Computed values

Task: estimate the r2SCAN+rVV10 result for a shorted capacitor of wurtzite Al0.67Sc0.33N (0001) on Pt(111) and under Ti-ended TiN(111) (8 cation planes thick, ordered alloy with zigzag chains of the rarer cation, fcc Pt and rock-salt TiN strained to fit the film, abrupt single-domain model, polarized toward the top interface, at the interface that the polarization points away from) (remark: not checked against measurements; the top electrode is strained by up to 5.6%).
Answer: areal density of contacts from the film's N to the electrode's Pt 10.9 per nm², shortest length of contacts from the film's N to the electrode's Pt 2.09 Å, mean length of contacts from the film's N to the electrode's Pt 2.12 Å, areal density of contacts from the film's Sc to the electrode's Pt 14.5 per nm², shortest length of contacts from the film's Sc to the electrode's Pt 2.66 Å and mean length of contacts from the film's Sc to the electrode's Pt 3.32 Å

Q: What does HSE06 hybrid DFT give for interstitial hydrogen (H(i)) in wurtzite OZn (#186) (in the lowest-energy configuration along its migration path) (remark: a rival form or path lies close; not checked against measurements)?
A: The relaxation volume (charge +1, Fermi level at the valence band top) is 9.3 Å³ and the relaxation volume (charge +1, Fermi level at the conduction band bottom) is 11.9 Å³.

Q: What does B2GP-PLYP-D3(BJ)//ωB97X-D3(BJ) give for the gas-phase dissociative electron attachment e⁻ + GeH2(NCMe) → GeH(NCMe) + H⁻ (NCMe: acetonitrile) (remark: not checked against measurements)?
A: The thermochemical threshold energy at 0 K is 2.35 eV.

Task: estimate the B2GP-PLYP-D3(BJ)//ωB97X-D3(BJ) result for the gas-phase dissociative electron attachment e⁻ + C6H5Cl → Ph + Cl⁻ (parent molecule: chlorobenzene) (remark: not checked against measurements).
Answer: thermochemical threshold energy at 0 K 0.62 eV

Q: What does CCSD(T)//ωB97X-D3(BJ) give for the gas-phase ion-pair formation e⁻ + SiH3(SiMe3) → SiH3⁻ + SiMe3⁺ + e⁻ (remark: not checked against measurements)?
A: The thermochemical threshold energy at 0 K is 8.23 eV.

Q: What does r2SCAN+rVV10 give for anatase TiO2 (001) (bulk I41/amd, free-standing slab, 6 cation layers) (2×2 slab, coverage of 6 H2O per 57 Å² on each face) (remark: not checked against measurements; some molecules are loosely bound and turn easily; sensitive to the arrangement of H)?
A: The mean bond length of O bound to 2 cations (at the face with the lower vacuum level) is 1.83 Å, the mean Bader charge of O bound to 2 cations (at the face with the lower vacuum level) is -1.12 e, the mean bond length of O bound to 3 cations (at the face with the lower vacuum level) is 1.97 Å, the mean Bader charge of O bound to 3 cations (at the face with the lower vacuum level) is -1.20 e, the mean bond length of OH bound to 1 cation (at the face with the lower vacuum level) is 1.93 Å and the mean Bader charge of OH bound to 1 cation (at the face with the lower vacuum level) is -0.61 e.

Task: estimate the DD-RSH-CAM result for interstitial phosphorus (P(i)) in cubic CdS (#216) (remark: a lower state may be missing; a charge may not be stable; this method missed its lab check on levels).
Answer: zero phonon line (electron capture at charge +2) 1.41 eV, relaxation energy (electron capture at charge +2) 0.71 eV, emission peak if radiative (electron capture at charge +2) 0.70 eV and emission width at 300 K (electron capture at charge +2) 0.47 eV

Task: estimate the rev-vdW-DF2 result for MoO2(acac) adsorbed on Mo(321) (acac: acetylacetonate) (remark: this method missed its lab check).
Answer: formation energy (against Mo(s), CH4(g), H2O(g) and H2(g)) -0.70 eV

Q: What does LAK on r2SCAN geometries give for an O atom (of a hydroxyl; neighbours Zn at 1.94 Å (which has 4 O), In at 2.15 Å (5 O); H at 0.971 Å; 0.97 Å from the defect) at an O vacancy holding two H (charge +2; as one H on metal and a hydroxyl; the missing O was bonded to 1 In, 1 Ga and 2 Zn; nearest metals Ga at 1.8 Å, Zn at 2.1 Å, In at 2.5 Å, Zn at 2.9 Å and Zn at 3.5 Å) in amorphous In-Ga-Zn oxide (In:Ga:Zn = 4:2:3) (remark: such values missed their lab check; a learned potential made the glass)?
A: The quadrupole coupling C_Q of ¹⁷O is -6.41 MHz and the field-gradient asymmetry η is 0.44.

Task: estimate the harmonic transition-state theory on RPBE//rev-vdW-DF2 result for the reaction CH2CHCHC* → CHCHCHC* + H* on Si-terminated NbSi2(10-12).
Answer: log10 of the forward rate constant in s⁻¹ (200 °C) 6.6, log10 of the forward rate constant in s⁻¹ (300 °C) 7.8, log10 of the forward rate constant in s⁻¹ (400 °C) 8.6 and log10 of the backward rate constant in s⁻¹ (300 °C, per site at unit coverages) 4.5

Task: estimate the scalar-relativistic r2SCAN result for an isolated Ge⁰–W⁰ atom pair (lowest-lying state found, rV(r)/(Z_1Z_2) in atomic units) (remark: not checked against measurements).
Answer: screening function (0.8 Å apart) 0.0110 and screening function (0.9 Å apart) 0.00753

Task: estimate the HSE06 on r2SCAN geometries result for an O atom (bonded to 2 In and 1 Zn at 1.92 to 2.08 Å) in low-density amorphous InGaZnO4 (5.53 g/cm³) (quenched structure 4, no defects) (remark: such values missed their lab check; a learned potential made the glass).
Answer: quadrupole coupling C_Q of ¹⁷O -4.89 MHz

Q: What does RPBE//r2SCAN+rVV10 give for the reaction MoO2Cl2 → MoOCl2* + O* on clean ruthenium (10-10) surface (in-plane cell area 0.92 nm²) (remark: r2SCAN+rVV10 missed its lab check on barriers; a higher saddle may lie on the way; its electronic state is in doubt; r2SCAN+rVV10's magnetism here may be an artefact)?
A: The activation barrier (from the adsorbed state) is 0.55 eV and the transition-state energy (relative to the separated reactants) is -1.78 eV.

Q: What does HSE06-D3(BJ)//r2SCAN+rVV10 give for the reaction MoCl5 → MoCl4* + Cl* at a full inhibitor layer of bis(dimethylamino)dimethylsilane (bound by SiMe2(NMe2)2 + H* → SiC4H12N* + C2H7N; 2.3 per nm²) on hydroxylated monoclinic ZrO2(-111), with 4.5 bridging OH per nm² (1.33 nm² cell) (remark: not checked against measurements; from a constrained structure, not a true saddle; the reference layer relaxed to a lower form)?
A: The transition-state energy (relative to the separated reactants) is 3.18 eV, the activation barrier (from the adsorbed state) is 3.70 eV and the shift of the transition-state energy by the inhibitor (inhibited less uninhibited surface, each at its best site) is 6.60 eV.

Q: What does r2SCAN meta-GGA give for the Zr-Au-In compound Zr2Au2In (#127) (r2SCAN-relaxed structure)?
A: The mean Fermi velocity is 4.56 ×10⁵ m/s.

Q: What does transition-state theory on HSE06-D3(BJ)//r2SCAN+rVV10 give for MoO2Cl2 adsorbed on a-Ta2O5 (4.7 OH/nm²) (surface cell area 1.27 nm², p = 10 Pa) (remark: not checked against measurements; includes a surface proton's move; one patch of a glass that a learned potential made; the slab has a lower form)?
A: The log10 of the equilibrium fractional coverage by the intact molecule, ignoring reactions (250 °C) is 0.0.